Simulation summary

Calculations on Ba2Ca2As2O (space group I4/mmm) with HSE06 yield a theoretical smallest direct gap of 1.098 eV.
With PBEsol, we obtain for ZnHfN2 (space group I-42d) a mean atomic volume of 13.3 A^3/atom.
Calculations on Ga4P2AsSb (space group P3m1) (+2% uniaxial deformation along [1-100], cell otherwise fixed) with PBEsol (remark: without LO-TO splitting) yield a highest phonon wavenumber at q = 0 (without LO–TO splitting) of 353 cm⁻¹.
With rVV10, we obtain for TiW3S6Te2 (space group P3m1) a softest optical mode frequency at q = 0 (negative if unstable) of 13.86 cm⁻¹.